| Crystal | Case | Theory | Remark | Result |
|---|---|---|---|---|
| amorphous SiO₂ with 4.1×10¹⁴ OH/cm² | HfI4 adsorbed on a full inhibitor layer of trimethoxy(propyl)silane (bound by Si(nPr)(OMe)3 + H* → SiC5H13O2* + CH4O; 2.8 per nm²), cell footprint 1.45 nm² | transition-state theory on ωB97M-V//r²SCAN+rVV10 | not checked against measurements; one patch of a glass that a learned potential made; the slab has a lower form; with estimated vibrations | log10 of the rate constant of molecular desorption in s⁻¹ (150 °C) 11.8; log10 of the rate constant of molecular desorption in s⁻¹ (250 °C) 13.0 |
| amorphous MoO₃ with an OH density of 4.1 nm⁻², as a model of native Mo oxide | butanal adsorbed, cell footprint 1.46 nm² | HSE06-D3(BJ)//r²SCAN+rVV10 | not checked against measurements; one patch of a glass that a learned potential made | molecular adsorption energy (negative if bound) -0.93 eV |
| a bilayer of α-In2Se3-type In2S3 (fourfold side up) on α-In2Se3-type In2S3 (fourfold side down) midway between AbBcA BaCcB and AbBcA CbAaC stacking | sites lettered from the bottom, anions in capitals, in an applied vertical field D/ε0, positive upward, atoms held fixed | LDA | not checked against measurements | energy relative to AbBcA BaCcB stacking at 2 V/nm 22.88 meV per unit cell |
| amorphous phase of In-Ga-Zn-O with 2:1:1 cation stoichiometry | In atom (bonded to 6 O; 2.71 Å from the defect) at interstitial H (charge -1; as H on metal; nearest metals In at 1.8 Å, Ga at 2.6 Å, Zn at 2.7 Å, Zn at 2.7 Å and In at 2.7 Å) | r2SCAN | such values missed their lab check, which had only other elements; a learned potential made the glass; usually not the lowest form at this charge; includes a lasting rearrangement of the glass | quadrupole coupling C_Q of ¹¹⁵In -179 MHz; field-gradient asymmetry η 0.49 |
| amorphous Al₂O₃ with 7.2×10¹⁴ OH/cm² | reaction O-H* + AlMe2(OiPr) → O-AlMe(OiPr)* + CH4 (AlMe2(OiPr) = isopropoxodimethylaluminium) at a full inhibitor layer of (dimethylamino)trimethylsilane (bound by SiMe3(NMe2) + H* → SiC3H9* + C2H7N; 2.7 per nm²), 1.11 nm² supercell, gas pressure 10 Pa | transition-state theory on r²SCAN+rVV10 | not checked against measurements; one patch of a glass that a learned potential made; the slab has a lower form; with estimated vibrations | log10 of the net rate per site in s⁻¹, ignoring competing reactions (150 °C) -5.1; log10 of the net rate per site in s⁻¹, ignoring competing reactions (250 °C) -5.2; log10 of the net rate per site in s⁻¹, ignoring competing reactions (350 °C) -5.3 |
| decomposition of surface-bound CH to atomic C and H on the silicon-terminated (110) facet of Mo₃Si | - | harmonic transition-state theory on rev-vdW-DF2 | this method missed its lab check on barriers | log10 of the forward rate constant in s⁻¹ (200 °C) 0.4; log10 of the forward rate constant in s⁻¹ (300 °C) 2.7; log10 of the forward rate constant in s⁻¹ (400 °C) 4.2; log10 of the backward rate constant in s⁻¹ (300 °C, per site at unit coverages) 11.2 |
| an adatom of W on free-standing monolayer 2H-MoS2 | - | r²SCAN+rVV10+SOC | the same atoms are lower as another defect; such values missed their lab check | transition level above valence band (+2/+1) -0.50 eV; transition level below conduction band (+2/+1) 2.23 eV; transition level relative to the vacuum level (+2/+1) -6.62 eV; transition level above valence band (+1/0) 0.51 eV; transition level below conduction band (+1/0) 1.22 eV; transition level relative to the vacuum level (+1/0) -5.62 eV |
| an adlayer of NH2 on Si-terminated C49-TiSi2(021) (axes a < c < b) | 1.36 nm² cell | optB88-vdW//rev-vdW-DF2 | not checked against measurements; the surface itself rearranges; lies above a mixture of thinner and denser layers in rev-vdW-DF2 | mean formation energy per adsorbate (8.8 per nm², against NH3(g) and H2(g)) -0.69 eV |
| the aqueous oxidation of the Si-Ge bond of Si(OSiH3)3-GeH3 (a cluster model of SiGe under its native oxide) by peracetic acid | 3 further explicit waters, etchant at 1 mol/L, multistep oxidation | LC-ωPBE-D3(BJ)/SMD//B3LYP-D4 | this method missed its lab check; ωB97M-V's barriers for Ge and SiGe are far above those from measured etch rates | Gibbs energy barrier at 25 °C (largest rise from the reactants or any minimum reached first) 100.4 kJ/mol; log10 of the Eyring rate per bond in s⁻¹ (25 °C, 1 mol/L of etchant) -4.8 |
| amorphous HfO₂ with 6.7×10¹⁴ OH/cm² | reaction Hf(NMe2)4 → HfC8H24N4(H)* (in which the surface's O-H bond parts, with what it took from the surface in brackets; Hf(NMe2)4 = tetrakis(dimethylamido)hafnium) at a full inhibitor layer of trimethoxy(propyl)silane (bound by Si(nPr)(OMe)3 + H* → SiC5H13O2* + CH4O; 2.5 per nm²), less one molecule per cell,, cell footprint 1.19 nm² | r²SCAN+rVV10 | one patch of a glass that a learned potential made | Bader charge of the reacting O atom at the transition state -1.32 e; Bader charge of the reacting H atom at the transition state 0.59 e; Bader charge of the reacting N atom at the transition state -1.23 e |
| Σ37 (750)[001] symmetric tilt grain boundary in bcc Nb | - | PBEsol | not checked against measurements | work of separation 4.01 J/m² |
| a-InGaZnO₄ model prepared by cooling at 270 K/ps | Ga atom (bonded to 4 O; 3.00 Å from the defect) at an O vacancy (charge +2; the missing O was bonded to 1 Ga and 2 Zn; nearest metals Ga at 2.0 Å, Ga at 3.0 Å, Zn at 3.0 Å, Zn at 3.0 Å and Ga at 3.1 Å) | r2SCAN | not checked against measurements; a learned potential made the glass; includes a lasting rearrangement of the glass; without the cell's charged background, about 0.2 eV higher per unit of positive charge; with the core hole its sign may differ | initial-state Ga 1s binding-energy shift (relative to its element's mean in the defect-free film) 0.11 eV; initial-state Ga 1s binding-energy shift (relative to the same atom without the defect) -0.05 eV |